DFT results

* Y3BS2 [Fddd]: DFT-r2SCAN ratio of absorption cross-section to particle volume for a small sphere suspended in water at wavelengths of 400 to 700 nm 17 μm²/μm³, ratio of absorption cross-section to particle volume for a small sphere suspended in water at wavelengths of 700 to 1350 nm 8.9 μm²/μm³
* CaCuScTe2Se [Cmcm]: DFT-r2SCAN calculated direct band gap with SOC 0.68 eV
* DyMnB4 [Pbam]: DFT-r2SCAN formation energy per atom -0.68 eV per atom
* RbTlSnI4 [I4mm]: r²SCAN+rVV10 m_e* in the ab plane 0.14 m_e, m_e*[001] 6.8 m_e
* CsTlNiI4 [P2_1/m]: r²SCAN+U+rVV10 average volume per atom 40.4 Å³ per atom
* Ba9La3Mg5Nb7O36 [Pmm2]: DFT-r2SCAN conduction-band density-of-states effective mass 2.5 m_e, effective density of states at the conduction band edge at 300 K 9.8e+19 cm⁻³, energy separation between the two lowest conduction bands 0.08 eV, effective mass of a hole (m*_h) 4.5 m_e, m_h* (DOS) 8.1 m_e, N_v at 300 K 5.7e+20 cm⁻³
* MoNi2Pd [P4/mmm]: DFT-r2SCAN electronic DOS at the Fermi energy 0.94 per eV per atom
* Nb2Ni4Zn3 [P-3m1]: DFT-r2SCAN first-neighbor distance r(Ni–Ni) 2.41 angstrom, shortest Nb–Ni bond length 2.49 angstrom, shortest Ni–Zn bond length 2.49 angstrom
* Hf2Pd3CuAl2 [P3m1]: DFT-r2SCAN electronic DOS at the Fermi energy 0.35 per eV per atom
* V3Ru2Rh [P4/mmm]: DFT-r2SCAN mean Bader charge on vanadium atoms 1.12 e, mean Bader charge on ruthenium atoms -1.11 e, mean Bader charge on rhodium atoms -1.14 e
* MgPd3As [C2/m]: DFT-r2SCAN calculated VBM–CBM gap 0.00 eV
* MoPt6Cu [P4/mmm]: DFT-r2SCAN incompressibility 264 GPa
* Cu3MgCr4O12 [Im-3]: r²SCAN+U ω_p 1.26 eV, rms electron group velocity at E_F 0.99 ×10⁵ m/s, resistivity–mean free path product (ρλ) 32.9 ×10⁻¹⁶ Ω m²
* KPtTeO6 [P312]: DFT-r2SCAN average volume per atom 15.7 Å³ per atom
* CaMg2SbAs [P3m1]: r²SCAN+rVV10 shifted to the HSE06 gap calculated offset of the absorption onset above the band gap 0.40 eV, lowest photon energy with direct absorption coefficient α_dir ≥ 10 μm⁻¹ 2.71 eV, α_dir(589 nm) 1.3 per μm, limiting efficiency of a 0.5-micrometre-thick solar cell based on the direct absorption spectrum 18.3 %
* La3Pd4In7 [C2/m]: DFT-r2SCAN average volume per atom 23.3 Å³ per atom